Computed values

- pyridine adsorbed on GaN(0001), with H on three in four of the top Ga atoms, coverage 0.95 per nm², reacted: C5H7N (with H2 from the surface, on Ga): RPBE-D3//r2SCAN+rVV10 (remark: not checked against measurements; the slab has an unscreened polarization field; other products may be lower) energy of reactive adsorption from the gas phase, negative for exothermic adsorption -1.43 eV